First-principles data

When an O atom (bonded to 3 Ga; 3.17 Å from the defect) at an O vacancy holding one H (charge +1; as H on metal; the missing O was bonded to 1 In and 2 Ga; nearest metals Zn at 2.0 Å, In at 2.3 Å, Ga at 2.7 Å, Ga at 3.1 Å and Ga at 3.4 Å) in amorphous In-Ga-Zn oxide (In:Ga:Zn = 1:4:1) is calculated with r²SCAN (remark: such values missed their lab check; a learned potential made the glass; includes a lasting rearrangement of the glass), the quadrupole coupling C_Q of ¹⁷O is 6.51 MHz and the field-gradient asymmetry η is 0.06.

When a C atom (in C11H21O2; bonded to 3 H and C; one of 6 alike) of reacted 2,2,6,6-tetramethyl-3,5-heptanedione (enol) (turned into C11H21O2 (with H from the slab, on Si)) on H-covered Si(100)-p(2×1) with all dimers doubly occupied (one H per dimer Si) (at a coverage of 0.42/nm²) is calculated with HSE06 ΔSCF on r²SCAN+rVV10 geometries (remark: not checked against measurements; other products may be lower), the core-level C 1s binding-energy shift (relative to C bonded to 3 H and C in gaseous Hthd, 1.54 Å from its heavy neighbour) is -0.97 eV.

When the conversion of adsorbed CH3CH2OH and adsorbed oxygen into adsorbed CH3CH2O and adsorbed OH on Mo(110) is calculated with rev-vdW-DF2, the O-H distance in the transition state (breaking bond) is 1.23 Å, the H-O distance in the transition state (forming bond) is 1.19 Å, the magnitude of the transition state's imaginary frequency (rigid slab) is 839 cm-1, the net Bader charge on the adsorbate in the transition state is -1.19 e and the zero-point correction to the forward barrier is -0.12 eV.

We ran r²SCAN+rVV10 on non-polar orthorhombic (Pbcn) HfO2 with Ce on 6.25% of the cation sites, with the dopants filling adjacent cation planes in turn, normal to the polar phase's c axis (stress-free, Hf30Ce2O64 cell) (remark: not checked against measurements) and found that its calculated band gap (counting any defect levels) is 2.55 eV.

When the gas-phase dissociation TiCl3(NHMe) → TiCl3 + NHMe is calculated with r²SCAN-D4//ωB97X-D3(BJ) (remark: not checked against measurements), the bond dissociation energy at 0 K is 3.34 eV.

We ran HSE06 on r²SCAN+rVV10 geometries on w-CdSe with a 180° domain wall on (11-20) (armchair inversion domain wall, biaxial strain of -3% normal to the polar axis) (remark: not checked against measurements) and found that its wall energy is 126.1 mJ/m² and its barrier for the whole wall to move one step is 117.4 mJ/m².

When a Ga atom (bonded to 4 O at 1.82 to 1.86 Å) in amorphous indium gallium zinc oxide with an atomic ratio of In:Ga:Zn = 2:2:1 (non-defective cell, melt-quench realization 6) is calculated with HSE06 on r²SCAN geometries (remark: such values missed their lab check; a learned potential made the glass), the quadrupole coupling C_Q of ⁷¹Ga is -18.1 MHz.

We ran GGA-PBEsol on the S adatom on the (111) surface of nickel (Fm-3m) (unreconstructed (557) slab with close-packed, square-faceted steps and 12.0 Å terraces, 1 S per 7.3 Å of step length, occupying a 3-fold fcc hollow at the step with 1 step-edge and 2 terrace Ni neighbors) and found that its magnetic moment of S is 0.0 μB.

We ran r²SCAN+rVV10 on polar o-Hf0.5Zr0.5O2 co-doped on the cation sublattice with Ga (12.5%) and Nb (12.5%) (σ = 0, single SQS configuration, Hf12Zr12Ga4Nb4O64) and found that its effective coordination number of Ga is 5.3, its mean bond length of Ga is 2.002 Å, its effective coordination number of Hf is 6.5, its mean bond length of Hf is 2.116 Å, its effective coordination number of Zr is 6.4 and its mean bond length of Zr is 2.127 Å.

We ran r²SCAN+rVV10//rev-vdW-DF2 on the splitting of surface-bound BH into adsorbed boron and hydrogen atoms on W(110) (remark: the same calculation in rev-vdW-DF2 missed its lab check) and found that its activation barrier from the adsorbed reactant is 0.42 eV.

We ran PBEsol (partly with r²SCAN force constants) + T-matrix and Boltzmann transport on magnesium in an interstitial position in zinc blende silicon carbide ([defect] = 1×10²⁰ cm⁻³, q = +2, ignoring scattering from mobile carriers) (remark: the same calculation in r2SCAN missed its lab check on dopants that give free carriers; the defect's scattering is probably a little low) and found that its mean phonon-defect scattering rate from the force-constant change alone (2 THz) is 0.11 ns⁻¹, its mean phonon-defect scattering rate from the force-constant change alone (3 THz) is 0.66 ns⁻¹, its mean phonon-defect scattering rate from the force-constant change alone (4 THz) is 2.4 ns⁻¹, its mean phonon-defect scattering rate from the force-constant change alone (6 THz) is 16 ns⁻¹, its mean phonon-defect scattering rate from the force-constant change alone (8 THz) is 92 ns⁻¹ and its mean phonon-defect scattering rate from the force-constant change alone (12 THz) is 210 ns⁻¹.

When aluminum at the barium position in rhombohedral barium titanate (μ_i = μ_i(pure element) for every species) is calculated with HSE (remark: not checked against measurements), the formation energy with Fermi level in mid gap is 1.79 eV, the most stable charge with Fermi level in mid gap is 1 e and the formation energy with Fermi level at valence band top (charge +1) is -0.35 eV.